Computed values

rev-vdW-DF2 run on reaction of adsorbed Pt(CH2CHCH2) with adsorbed O to give adsorbed Pt and adsorbed CH2CH(CH2)O on the (111) surface of platinum (remark: this method puts whole depositions too far uphill) finished: reaction energy for separately adsorbed reactants and products = 0.63 eV
optB88-vdW//rev-vdW-DF2 run on cyclo[CCCH2CH2CCCH2CH]* → cyclo[CCCH2CH2CCCHCH]* + H* on Ir(100) (remark: not checked against measurements) finished: reaction energy for separately adsorbed reactants and products = -0.09 eV
rev-vdW-DF2//r2SCAN+rVV10 run on amorphous Si2N2O with 1.7 NH2, 3.4 OH and 3.4 NH per nm², etch step (*NH)(*O)SiF2 + HCl(g) → (*NH)SiClF2 + *OH (HCl breaking the Si-O back bond; once the site has reacted with 1 HF), at the Si that starts bonded to F at 1.58, F at 1.60, O at 1.62 and N at 1.68 Å, whose 1.62 Å bond breaks, 1.18 nm² cell (remark: not checked against measurements; one patch of a glass that a learned potential made; one site of one small amorphous model; the surface is metastable, as it has a lower form) finished: reaction energy from separated reactants to product at the most favorable site found = -0.28 eV
HSE06-D3(BJ)//r2SCAN+rVV10 run on adsorbate-free m-WO3(001), etch step *OH + *OH → *O + H2O(g) (H2O forming from OH and a neighbouring OH; once the site has reacted with 2 HCl), periodic surface cell, 1.08 nm² in area (remark: not checked against measurements; other bonds change too; the initial surface may have a lower form) finished: E_rxn to the separated products, best site found = 0.31 eV
optB88-vdW//rev-vdW-DF2 run on the reaction CHNH2* → CNH2* + H* on Mo/Si-terminated tetragonal MoSi2(110) (remark: not checked against measurements) finished: reaction energy for separately adsorbed reactants and products = -0.28 eV
RPBE//rev-vdW-DF2 run on reaction SiH2Cl2* → SiH2Cl* + Cl* on Si-terminated Mo3Si(110) precovered with 3.7 PF3 per nm², slab area 1.35 × 10⁻¹⁴ cm² per cell (remark: not checked against measurements; the layer rearranges into a higher form than its reference, and a lower one may exist; an adsorbed state may be short-lived) finished: reaction energy for separately adsorbed reactants and products = -0.17 eV
optB88-vdW//rev-vdW-DF2 run on the reaction H2* → 2 H* on Al-terminated Al3Ta(110) precovered with 10.0 C per nm², 1.4 nm² cell (remark: not checked against measurements; the surface itself rearranges; the layer rearranges into a lower form than its reference; may include a further rebuilding of the surface; the products may have a lower form, or attract) finished: reaction energy for separately adsorbed reactants and products = -0.76 eV
HSE06-D3(BJ)//r2SCAN+rVV10 run on Si(100)-(2×1) slab fully F-capped at the dimers, one F per dimer atom, etch step (*Si)2(*SiF)CF + F(g) → (*Si)2CF2 + *SiF• (F• breaking the C-Si dimer bond, from the C side; C in place of the reacting Si atom), periodic surface cell, 1.18 nm² in area (remark: not checked against measurements) finished: reaction energy from the separated reactants to the product, at the best site found = -2.46 eV
HSE06-D3(BJ)//r2SCAN+rVV10 run on Ge(111):H (1 H per top Ge), etch step (*Ge)SiH2F → *GeH + SiHF(g) (SiHF leaving), simulation box with 1.25 nm² in-plane area (remark: r2SCAN+rVV10 missed its lab check on desorption) finished: reaction energy (products separated) = 2.70 eV
r2SCAN on r2SCAN+rVV10 geometries run on amorphous Al2SiO5 network, reaction Al-O + HCl → Al-Cl + H-O of one molecule with one Al-O bond, one 1.7 Å bond screened for low saddle-point and product energies, nearest neighbours 4 O for the attacked Al and 2 Al for the leaving O, whose bond angle is 126° (remark: the same calculation in r2SCAN+rVV10 missed its lab check on reaction energies; a learned potential made the glass; other bonds change too; the search is unsure in glasses with a metal; the molecule falls apart with no barrier; the attacked bond doesn't fully break) finished: ΔE_rxn (vs. free molecule + empty glass, negative = favourable) = -0.85 eV
HSE06-D3(BJ)//r2SCAN+rVV10 run on amorphous SiO2 with 4.1 × 10¹⁴ OH groups/cm², reaction O-H* + O-Pd(hfac)* → (O)2Pd* + Hhfac (later ligand exchange; following O-H* + Pd(hfac)2 → O-Pd(hfac)* + Hhfac; the grafted Pd is bonded to one O and one OH of the surface), simulation box cross-sectional area: 1.45 nm2 (remark: not checked against measurements; one patch of a glass that a learned potential made) finished: E_rxn to the separated products, at the best site found = 2.68 eV
r2SCAN+rVV10//rev-vdW-DF2 run on CH2NH(ads) → CHNH(ads) + H(ads) on RuAl(110) with mixed Al/Ru termination (remark: not checked against measurements; the slab's lower magnetic state isn't used) finished: reaction energy for separately adsorbed reactants and products = -0.63 eV
r2SCAN+rVV10 run on five-coordinate site of α-AlF3(01-12), ligand transfer F* + SiBr4 → Br* + SiFBr3, which hands Br to a top Al atom (originally bonded to 5 F), periodic surface cell, 1.92 nm² in area (remark: not checked against measurements; the ligand ends on another atom) finished: reaction energy ΔE = E(separated products) − E(separated reactants) = -0.17 eV, product desorption energy = 0.35 eV
rev-vdW-DF2 run on the reaction AlHF* → AlH* + F* on Al-terminated NiAl(100) (remark: this method puts whole depositions too far uphill) finished: reaction energy for separately adsorbed reactants and products = -0.28 eV
RPBE//rev-vdW-DF2 run on reaction Hf(CH3O)(MeCp)2(NH2)* → Hf(CH3O)(MeCp)2* + NH2* on Hf/N-terminated HfN(100) (remark: this method puts whole depositions too far uphill) finished: reaction energy for separately adsorbed reactants and products = 0.50 eV
r2SCAN on r2SCAN+rVV10 geometries run on amorphous Hf2Si2O5N2 network, reaction Si-O + NH3 → Si-NH2 + H-O of one molecule with one Si-O bond, one 1.61 Å Si–O bond chosen for a low transition state, attacked Si bonded to 3 O and 1 N, leaving O bonded to 1 Si and 1 Hf at 166° to the bond (remark: the same calculation in r2SCAN+rVV10 missed its lab check on reaction energies; a learned potential made the glass; other bonds change too; the search is unsure in glasses with a metal; the attacked bond doesn't fully break) finished: ΔE_rxn (vs. free molecule + empty glass, negative = favourable) = 0.66 eV